First-principles data

crystal, method, remark, standard reduction potential vs SHE [V]
[MoO2F(OH)(H2O)2]/[MoOF(OH)3(H2O)]⁻ couple in aqueous solution, ωB97M-V/C-PCM//B3LYP-D4 with no outer waters and a literature proton hydration energy, the same calculation in ωB97M-V/SMD missed its lab check, 0.07
aqueous [WO2F2(OH)(H2O)]⁻/[WOF2(OH)3]²⁻ couple, ωB97M-V/SMD//B3LYP-D4 with 12 explicit outer waters, the method's mean absolute error on like measurements is 0.19 V, -0.70
aqueous reduction [PtCl2(OH)2(H2O)2] + 2 e⁻ → [PtCl2(OH)2]²⁻ + 2 H2O, ωB97M-V/SMD//B3LYP-D4 with 12 explicit outer waters plus a DLPNO-CCSD(T) correction found without them, the method's mean absolute error on like measurements is 0.08 V, 0.67
"aqueous redox couple [Ni(NH3)4(H2O)2]³⁺/[Ni(NH3)4(H2O)2]²⁺, written as [Ni(NH3)4(H2O)2]³⁺ + e⁻ ⇌ [Ni(NH3)4(H2O)2]²⁺", PBE0-D3(BJ)/SMD//B3LYP-D4 with 12 explicit outer waters, the method's mean absolute error on like measurements is 0.19 V, 1.67
single-electron reduction of the [VOF(OH)(H2O)3]⁺ cation to its neutral form in water, PBE0-D3(BJ)/SMD//B3LYP-D4 with no outer waters and a literature proton hydration energy, the same calculation in ωB97M-V/SMD missed its lab check; the method's mean absolute error on like measurements is 0.38 V, 0.98
"one-electron reduction of aqueous [VOF3(H2O)]⁻, with uptake of H2O and one H⁺, to [VF3(OH)(H2O)2]⁻", r2SCAN-D4/SMD//B3LYP-D4 with 12 explicit outer waters, the method's mean absolute error on like measurements is 0.30 V, -0.10